Simulation summary

crystal, space group, case, method, remark, formation energy E_f [eV]
Mo1 N2 Nb1, P6₃/mmc, "neutral Nb_Mo center, 32 atoms per supercell, pure elements as reference", DFT-PBE, -, -1.3
O8 Si2 Ta1 Y1, I-4, "neutral Vac_O center (site 1 of 2), 24 atoms per supercell, pure elements as reference", DFT (r2SCAN), -, 6.1
ZrPCl, P3m1, "neutral Zr interstitial, under +0.8% of biaxial strain in the (0001) plane, 27-atom cell, from the pure elements", DFT (LDA), doubtful: it includes the strain energy of another functional's geometry, -0.9
ordered GaP₀.₅Sb₀.₅, P-4m2, "neutral Vac_Sb center, 32 atoms per supercell, pure elements as reference", SevenNet-0 (machine-learned potential), -, 1.1
Hf1 S2 Se2 W1, P3m1, "neutral Vac_Se center (next to 3 W), 24 atoms per supercell, pure elements as reference", rev-vdW-DF2, -, 3.7
Al6 Mg17 Tl6, C2, "neutral Vac_Mg center (site 2 of 9), 29 atoms per supercell, pure elements as reference", DFT (LDA), -, 0.4
CuPt-ordered GaAs₀.₅Sb₀.₅, R3m, "neutral Vac_Sb center, 28 atoms per supercell, pure elements as reference", DFT (r2SCAN), -, 2.7
SiGe, R-3m, "neutral Ge-on-Si antisite, 64-atom cell, Si-rich", MACE-MPA-0 (machine-learned potential), -, -0.1
half-Heusler lanthanum platinum bismuthide, -, "neutral Vac_Pt center, 24 atoms per supercell, pure elements as reference", DFT-PBEsol, -, 1.1
ordered W₀.₅Mo₀.₅N, P6₃/mmc, "neutral Vac_W center, +0.75% biaxial strain in the (0001) plane of the ordered structure, 32-atom supercell, referenced to the pure elements", optB88-vdW, doubtful: it includes the strain energy of another functional's geometry, -0.8
stishovite (SiO2), P42/mnm, "neutral F interstitial, 24-atom cell, Si-rich", SevenNet-l3i5 (machine-learned potential), -, 4.3
Sb6 Se1 Te8, P1, "neutral Vac_Te center (site 5 of 8), 30 atoms per supercell, pure elements as reference", DFT (r2SCAN), doubtful: it includes the strain energy of another functional's geometry, 1.2
As1 Sb1 Sn1 Zn1, R3m, "neutral As_Sn center, 28 atoms per supercell, pure elements as reference", DFT (r2SCAN), -, 0.8
B2 K3 Na3 S6, P-1, "neutral Vac_Na center (8-fold site), 28 atoms per supercell, pure elements as reference", PET-OMat-S (machine-learned potential), -, 2.2
ordered Al₀.₇₅Ga₀.₂₅N, Pm-3m, "neutral Oᵢ center, 32 atoms per supercell, pure elements as reference", optB88-vdW, doubtful: it includes the strain energy of another functional's geometry, 1.8
SrIr2, Fd-3m, "neutral Ir vacancy, 24-atom cell, Sr-rich", DFT (r2SCAN), -, 0.6
Zn3SSe2, P3m1, "neutral Se-on-S antisite, 24-atom cell, from the pure elements", PET-OMat-S+D3(BJ) (machine-learned potential), -, 0.4
Cd5 S6 Zn1, P3m1, "neutral Vac_S center (site 3 of 6), 48 atoms per supercell, pure elements as reference", DFT (LDA), doubtful: it includes the strain energy of another functional's geometry, 3.7
ordered In₀.₅Al₀.₅Sb, P3m1, "neutral Al_In center, 36 atoms per supercell, pure elements as reference", DFT-PBEsol, -, -0.1
zincblende beryllium selenide, F-43m, "neutral Hᵢ center, 54-atom supercell, Se-rich conditions", DFT (r2SCAN), doubtful: it includes the strain energy of another functional's geometry, 2.8
MgO, Fm-3m, "neutral Mg vacancy, 54-atom cell, O-rich", r2SCAN+rVV10, -, 3.2
ordered Hf₀.₇₅Zr₀.₂₅O₂, I-42m, "neutral Oᵢ center, 24 atoms per supercell, pure elements as reference", MS2, doubtful: it includes the strain energy of another functional's geometry, 2.0
ScYN2, P4/mmm, "neutral N vacancy (next to 2 Sc and 4 Y), 32-atom cell, from the pure elements", SevenNet-l3i5 (machine-learned potential), -, 2.9
Mo3 N4 Ti1, P-6m2, "neutral Vac_Mo center (site 2 of 2), 32 atoms per supercell, pure elements as reference", rSCAN, doubtful: it includes the strain energy of another functional's geometry, 1.1